DFT-r2SCAN run on HfNbN2(0 1 0) in C2/m, no. 12, 7.7 Å film finished: density of states N(E) averaged over approximately E_F ± 0.2 eV = 0.535 states/eV per atom
DFT-PBEsol run on B2CTe in R3m, no. 160, freestanding sheet, 4 layers finished: density of states N(E) averaged over approximately E_F ± 0.2 eV = 0.225 states/eV per atom
DFT (LDA) run on ε-Ag3Sn(1 0 0), 4.8 Å film finished: density of states N(E) averaged over approximately E_F ± 0.2 eV = 0.495 states/eV per atom
DFT-PBE run on rhombohedral Sb(0001), 11.0 Å film finished: density of states N(E) averaged over approximately E_F ± 0.2 eV = 0.059 states/eV per atom
r²SCAN+D3(BJ)-ATM run on face-centered cubic Ac finished: density of states N(E) averaged over approximately E_F ± 0.2 eV = 1.851 states/eV per atom
DFT (LDA) run on NbMn(0 1 0) in Cmmm, no. 65, 13.4 Å film finished: density of states N(E) averaged over approximately E_F ± 0.2 eV = 1.242 states/eV per atom, degree of spin polarisation around E_F = 5.36 %, maximum local spin moment = 0.448 Bohr magnetons
DFT (LDA) run on ZrTiSi4(0 1 0) in Amm2, no. 38, 3.6 Å film finished: density of states N(E) averaged over approximately E_F ± 0.2 eV = 0.964 states/eV per atom
DFT (LDA) run on Pb3Si2C3 in P3m1, no. 156, freestanding sheet, 2 layers finished: density of states N(E) averaged over approximately E_F ± 0.2 eV = 0.162 states/eV per atom
DFT-PBEsol run on GaAl in Cm, (010) surface, 5.9 Å film finished: density of states N(E) averaged over approximately E_F ± 0.2 eV = 0.473 states/eV per atom
DFT-PBEsol run on AgAl(10-10) in R-3m, no. 166, 4.2 Å film finished: density of states N(E) averaged over approximately E_F ± 0.2 eV = 0.404 states/eV per atom
DFT-PBE run on NbWSi4(1 0 0) in C2/m, no. 12, 4.0 Å film finished: density of states N(E) averaged over approximately E_F ± 0.2 eV = 0.871 states/eV per atom
DFT-PBEsol run on Ti2NbN3 in I4/mmm, (001) surface, 12.9 Å film finished: density of states N(E) averaged over approximately E_F ± 0.2 eV = 0.475 states/eV per atom